A surface Ru atom (bonded to 6 Al and 4 Ru, and to C of the adsorbate; 0.1 Å above the adsorbate-free surface's top heavy atom; one of 2 alike) beside reacted HfCp(NMe2)3 (split into C11H22HfN3 (on Al and Ru) and H (on Ru)) on RuAl(110) (clean surface) (coverage 1.00 per nm²) was studied in PBEsol ΔSCF on r2SCAN+rVV10 geometries (remark: its lab check passed, but had no case like this; other products may be lower), where its core-level Ru 3d5/2 binding-energy shift (relative to the substrate's own line) equals -0.05 eV.